DFT results

Task: estimate the ωB97M-V/SMD//B3LYP-D4 result for Si-Ge bond breaking by F⁻(aq) in SiGe modeled as a SiH(OH)2-GeH3 cluster (3 added explicit waters, c(etchant) = 1 mol/L, along the associative path) (remark: this method missed its lab check).
Answer: reactant-complex free energy at 25 °C, referenced to the free reactants 13.5 kJ mol⁻¹, ΔG‡(TS1) vs. separated reactants (Si–F formation, 25 °C) 39.2 kJ mol⁻¹, Gibbs energy change from the separated reactants to the first intermediate (adduct) at 25 °C 28.7 kJ mol⁻¹, Gibbs free energy of the second intermediate (bond cleaved, new group on the central atom) relative to the separated reactants at 25 °C 0.0 kJ mol⁻¹, free energy of the third activated complex (H transfer) relative to the sum of the individual reactant free energies at 25 °C 12.0 kJ mol⁻¹ and relative Gibbs energy of the post-reaction complex (25 °C, separated reactants as zero) -71.7 kJ mol⁻¹

Q: What does LC-ωPBE-D3(BJ)/SMD//B3LYP-D4 give for the aqueous cleavage of the Si-C bond of Si(OH)3-C2H5 (a cluster model of a low-k film, as made or after a plasma) by HF (3 added explicit waters, c(etchant) = 1 mol/L, along the associative path) (remark: this method missed its lab check)?
A: The reactant-complex free energy at 25 °C, referenced to the free reactants is 24.4 kJ mol⁻¹, the G(TS1) − G(separated reactants) for Si–F bond formation with H transfer at 25 °C is 80.3 kJ mol⁻¹, the ΔG of the adduct intermediate with respect to the separate reactants at 25 °C is 66.8 kJ mol⁻¹, the relative free energy of TS2 at 25 °C (Si-C cleavage and H transfer, separated reactants taken as zero) is 165.6 kJ mol⁻¹ and the relative Gibbs energy of the post-reaction complex (25 °C, separated reactants as zero) is -92.7 kJ mol⁻¹.

Task: estimate the PBE0-D3(BJ)/SMD//B3LYP-D4 result for the aqueous cleavage of the Si-O bond of SiH-O at a corner of the cage Si4O6, whose other corners bear H (a cluster model of hydrogen silsesquioxane) by acid hydrolysis with H3O⁺ (3 added explicit waters, c(etchant) = 1 mol/L, along the associative path) (remark: this method missed its lab check; probably too high, as the hydronium must stay beside the bond).
Answer: reactant-complex free energy at 25 °C, referenced to the free reactants 31.1 kJ mol⁻¹, ΔG‡(TS1) vs. separated reactants (Si–O formation, 25 °C) 64.0 kJ mol⁻¹, ΔG of the adduct intermediate with respect to the separate reactants at 25 °C 56.1 kJ mol⁻¹, ΔG‡ of TS2 (Si–O scission with 2 H transfers, 25 °C) measured from the separated reactants 57.6 kJ mol⁻¹ and relative Gibbs energy of the post-reaction complex (25 °C, separated reactants as zero) -29.9 kJ mol⁻¹

Q: What does DLPNO-CCSD(T)/CBS//B3LYP-D4 plus ωB97M-V/SMD solvation give for neutral Al–N bond hydrolysis in Al(OH)2(H2O)–NHAl(OH)2(H2O) (AlN cluster model) in water (hydrolysis in pure H₂O, 3 explicit waters in addition to the reactants) (remark: this method missed its lab check; includes the metal's uptake of water; the metal may hold too few waters; forms with a further bridge, which can be much lower, were left out)?
A: The reactant-complex free energy at 25 °C, referenced to the free reactants is -8.8 kJ mol⁻¹, the ΔG(separated reactants → TS) at 25 °C for Al–N rupture is 55.9 kJ mol⁻¹ and the relative Gibbs energy of the post-reaction complex (25 °C, separated reactants as zero) is -45.4 kJ mol⁻¹.

Q: What does ωB97M-V/SMD//B3LYP-D4 give for Ge-Ge bond cleavage by HF in the germanium cluster model Ge(GeH3)(OH)2-GeH3 in water (3 added explicit waters, c(etchant) = 1 mol/L, along the associative path) (remark: this method missed its lab check)?
A: The reactant-complex free energy at 25 °C, referenced to the free reactants is 11.4 kJ mol⁻¹, the Gibbs energy change from the separated reactants to the first intermediate (adduct) at 25 °C is 58.1 kJ mol⁻¹, the ΔG_TS2 (Ge-Ge breaking, T = 25 °C, relative to the free reactants) is 127.6 kJ mol⁻¹, the Gibbs free energy of the second intermediate (bond cleaved, new group on the central atom) relative to the separated reactants at 25 °C is 123.4 kJ mol⁻¹, the free energy at 25 °C of the third activated complex (2 hydrogen transfers) with the separated reactants taken as zero is 130.4 kJ mol⁻¹ and the relative Gibbs energy of the post-reaction complex (25 °C, separated reactants as zero) is -6.5 kJ mol⁻¹.

Task: estimate the ωB97M-V/C-PCM//B3LYP-D4 result for the wet-etch step in which HF2⁻(aq) breaks the Si-Si bond of SiH(GeH3)(SiH3)-SiH3 (cluster model of SiGe) (3 added explicit waters, c(etchant) = 1 mol/L, along the associative path) (remark: this method missed its lab check).
Answer: reactant-complex free energy at 25 °C, referenced to the free reactants 42.0 kJ mol⁻¹, ΔG‡(TS1) vs. separated reactants (Si–F formation, 25 °C) 58.6 kJ mol⁻¹, ΔG of the adduct intermediate with respect to the separate reactants at 25 °C 56.6 kJ mol⁻¹, relative Gibbs energy of TS2 at 25 °C (Si-Si bond cleavage and 2 H transfers, separated reactants = 0) 126.0 kJ mol⁻¹ and relative Gibbs energy of the post-reaction complex (25 °C, separated reactants as zero) -47.6 kJ mol⁻¹

Q: What does ωB97M-V/C-PCM//B3LYP-D4 give for the aqueous cleavage of the Si-O bond of Si(OH)3-OAl(OH)3⁻ (a cluster model of a silicate of Al) by HF2⁻ (3 added explicit waters, c(etchant) = 1 mol/L, along the associative path) (remark: this method missed its lab check; continuum solvation is poor at so high a charge; includes the metal's uptake of water; the metal may hold too few waters; forms with a further bridge, which can be much lower, were left out)?
A: The reactant-complex free energy at 25 °C, referenced to the free reactants is 6.0 kJ mol⁻¹, the ΔG‡(TS1) vs. separated reactants (Si–F formation, 25 °C) is 56.3 kJ mol⁻¹, the Gibbs energy change from the separated reactants to the first intermediate (adduct) at 25 °C is 54.9 kJ mol⁻¹, the Gibbs free energy of TS2 (2 H transfers) relative to the separated reactants at 25 °C is 58.8 kJ mol⁻¹, the relative free energy at 25 °C of the adduct formed as the second intermediate, with the sum of the isolated reactants set to zero is 34.1 kJ mol⁻¹ and the Gibbs free energy of TS3 (Si-O bond cleavage) relative to the separated reactants at 25 °C is 40.9 kJ mol⁻¹.

Q: What does PBE0-D3(BJ)/SMD//B3LYP-D4 give for the aqueous cleavage of the In-O bond of [In(OH)3-OSi(OH)3]⁻ (a cluster model of a silicate of In) by F⁻ (explicit solvation by 3 further H2O, 1 mol dm⁻³ etchant, mechanism in which the metal first coordinates the new ligand) (remark: this method missed its lab check; continuum solvation is poor at so high a charge; includes the metal's uptake of water; the metal may hold too few waters; forms with a further bridge, which can be much lower, were left out)?
A: The reactant-complex free energy at 25 °C, referenced to the free reactants is 15.9 kJ mol⁻¹, the ΔG‡(TS1) vs. separated reactants (In–F formation, 25 °C) is 27.7 kJ mol⁻¹, the free-energy difference at 25 °C (first intermediate, with the bond intact and a non-water entering group attached to the metal, minus separated reactants) is 11.0 kJ mol⁻¹, the Gibbs free energy of TS2 (2 H transfers) relative to the separated reactants at 25 °C is 41.8 kJ mol⁻¹, the ΔG(separated reactants → Int2) at 25 °C, with the bond still intact and a new ligand other than water on the metal is 38.9 kJ mol⁻¹ and the Gibbs free energy of TS3 (In-O bond cleavage) relative to the separated reactants at 25 °C is 41.9 kJ mol⁻¹.